DFT results

With r2SCAN shifted to the HSE06 gap, we obtain for tetragonal Rb3SiF7 [P4/mbm] a refractive index at long wavelengths of 1.42, an electronic permittivity of 2.02, a refractive index at 589 nm of 1.43, a birefringence at long wavelengths of 0.003, a birefringence at 589 nm of 0.003 and a Abbe number of 120. With r2SCAN shifted to the HSE06 gap+SOC, we obtain for orthorhombic bismuth orthoarsenate [Cmcm] a refractive index at long wavelengths of 2.06, an electronic permittivity of 4.24, a refractive index at 589 nm of 2.13, a birefringence at long wavelengths of 0.059, a birefringence at 589 nm of 0.070 and a Abbe number of 21. In experiments on BiAsO4 (tetrarooseveltite, scheelite type, I41/a), the refractive index is 2.2 (at 589 nm, mean index).